Simulation summary

Task: estimate the vdW-DF-cx result for Sr2CdZnO2Se2 (P3m1).
Answer: electron effective mass 0.18 m_e

Task: estimate the DFT-HSE06 result for Pb2AlNbO6 (Fm-3m).
Answer: electron effective mass 0.58 m_e

Task: estimate the LAK result for In3GaP3Sb (Cm) (remark: doubtful: the gap is so narrow that the bands may be inverted).
Answer: electron effective mass 0.09 m_e

Q: What does MS1 give for C6H2F4O2 (P2_1/c) (+3% biaxial (010) strain at constant perpendicular cell length)?
A: The electron effective mass is 0.63 m_e.

Q: What does PBEsol+D3(BJ) give for C5H6N2O4 (P-1) (external pressure of 6 GPa) (remark: doubtful)?
A: The electron effective mass is 2.42 m_e.

Task: estimate the rVV10 result for n-butane (C4H10) (-3.6% biaxial (001) strain at constant perpendicular cell length) (remark: doubtful: two programs disagree under rVV10).
Answer: electron effective mass 1.97 m_e

Task: estimate the DFT (LDA) result for C17H22B10 (P-1) (remark: doubtful).
Answer: electron effective mass 5.56 m_e

Task: estimate the r2SCAN+D3(BJ) result for Sr2TeCl2 (P-3m1) (cell parameters taken from Ca2TeCl2).
Answer: electron effective mass 0.47 m_e